At the r2SCAN level, a symmetric Σ9 (221)[1-10] tilt boundary with W-for-Ni substitution in NiAl (CsCl prototype) (1.35 solute atoms per nm²) (remark: not checked against measurements; a lower structure may exist) shows a segregation energy at the most favorable site relative to the corresponding bulk NiAl site, negative if segregating of -0.79 eV.